Computed values

Formula & Space group & Case & Theory & Remark & Result \\
\hline
C7 Y4 & P2$_{1}$/c, monoclinic & (10$\bar{2}$)-oriented surface & RPBE & on (10−2), next to C and Y & barrier to splitting gaseous H2 in RPBE 0.37 eV; transition-state energy for splitting H2 in RPBE 0.37 eV; energy of H2's fragments side by side in RPBE -0.42 eV \\
Ga1 Pb4 & I4/m, tetragonal & - & DFT-r2SCAN & - & net moment 0.00 μB/atom \\
O6 Sb2 U1 & C2/m, monoclinic & - & r2SCAN+D4 & - & density 7.17 g/cm³; energy above competing phases 9 meV/atom \\
ThTiO4 & I41/amd & - & r2SCAN+rVV10 & - & volume 14.8 Å³/atom \\